DFT results

[HSE06] monoclinic AgLiMgO₂ (C2/m): calculated E_g = 1.86 eV
[r2SCAN] InAl2Bi3 (Imm2): E_form = -0.03 eV per atom
[HSE06] orthorhombic CaAgAsO₄ (Cmcm): calculated min. direct gap = 4.099 eV
[PBEsol] orthorhombic BaInGe (Pnma): D(E) averaged from about 0.4 eV below to about 0.4 eV above E_F = 0.342 states/eV per atom